Formula  Case  Method  Remark  Quadrupole coupling C_Q of ¹⁷O [MHz]
a-In–Ga–Zn–O with cation ratio In:Ga:Zn = 1:1:2  O atom (bonded to 1 In and 3 Zn; 2.85 Å from the defect) at an O vacancy holding one H (charge +1; as H on metal; the missing O was bonded to 2 Ga and 1 Zn; nearest metals Ga at 1.7 Å, Ga at 1.9 Å, Zn at 2.0 Å, In at 3.2 Å and Zn at 3.4 Å)  LAK on r²SCAN geometries  such values missed their lab check; a learned potential made the glass; the sign means little, as η is near 1  -1.87